[MACE-MPA-0 (machine-learned potential)] Rb2Pd3Te4 (Fddd), +3% uniaxial strain along [100], other dimensions held: energy relative to the unstrained structure = 2.586 meV/atom, stress along the uniaxial loading direction (positive for tension) = 0.868 GPa
[rev-vdW-DF2] GaAlNAs (P3m1), +3% uniaxial strain along [1-100] (remark: doubtful): energy relative to the unstrained structure = 3.829 meV/atom
[HSEsol] MgZnO2 (Pmc21): theoretical energy gap = 3.73 eV [measured: Mg0.5Zn0.5O (alloy): band gap = 4.5 eV (film)]
[DFT-PBEsol] CdZn4S5 (P3m1): effective mass of electrons = 0.18 m_e
[DFT (r2SCAN)] Fe2Ni (P-3m1): magnetic moment = 2.11 μ_B/atom
[DFT-PBEsol] Sn2GeSi2 (R3m), +2% biaxial strain in the (0001) plane, other dimensions held: ⟨dNN⟩ = 2.563 Å, d_min(Ge–first shell) = 2.406 Å, distance from germanium to the furthest atom in its first coordination sphere = 2.675 Å
[DFT-PBE] Ga5AlP6 (Cm), -1% uniaxial strain along [010]: distance from phosphorus to the furthest atom in its first coordination sphere = 2.386 Å, average lateral strain = 0.217 %
[DFT-PBEsol] Ta2CrC3 (Immm), -2% biaxial strain in the (001) plane: unit cell dimension a = 3.035 Å, b lattice parameter = 4.283 Å, lattice parameter c = 9.292 Å, crystal density = 12.37 g cm⁻³, ⟨dNN⟩ = 2.136 Å, d_min(Ta–first shell) = 2.142 Å
[DFT (LDA)] SnGe7 (P-43m): Hill-averaged shear modulus GH = 47.87 GPa, aggregate Young's modulus Y (VRH) = 116.0 GPa, elastic tensor component C11 = 114.8 GPa, elastic tensor component C12 = 42.96 GPa, elastic tensor component C44 = 58.00 GPa, Poisson's ratio νH in the Hill approximation = 0.211
[DFT-PBEsol] NaSr2SiI (P4mm): mean atomic volume = 42.0 Å³/atom
[DFT-PBEsol] Ba3Al2Si2 (Immm), +1% biaxial strain in the (010) plane: distance from silicon to the furthest atom in its first coordination sphere = 2.542 Å, out-of-plane strain normal to (010) = -0.618 %
[optB88-vdW] hexagonal Ge2Sb2Te5 (P-3m1), +2% uniaxial strain along [11-20], other dimensions held: effective mass of electrons = 0.12 m_e